formula, space group, system, functional, remark, highest zone-center phonon [cm-1]
ZrSn3S7Se, P3m1, +2.25% shear strain between [11-20] and [1-100], r2SCAN+D3(BJ), without LO-TO splitting, 357